## ordered Mg$_{0.75}$Cd$_{0.25}$Se (P$\bar{4}$3m, No. 215)
r2SCAN+D3(BJ)-ATM results
volume: 27 Å³/atom

## BaInSb (Pnma)
r2SCAN+D3(BJ)-ATM results
volume: 36 Å³/atom

## In$_4$Si (P$\bar{1}$, No. 2)
HISS results
volume: 25 Å³/atom

## Pd$_2$Au$_2$Zn (Fmmm, No. 69)
r2SCAN results
volume: 16 Å³/atom

## Ca$_2$AlGa$_3$B$_4$O$_{14}$ (R3, No. 146)
r2SCAN results
volume: 14 Å³/atom

## Ti$_3$TaGa$_2$C$_2$ (P3m1, No. 156)
r2SCAN results
volume: 14 Å³/atom

## Ru4Pt2CoNiAl8 (I4/mmm)
PET-OMat-S (machine-learned potential) results
volume: 13 Å³/atom

## FeSeS (P2$_1$/c, No. 14)
r2SCAN results
volume: 15 Å³/atom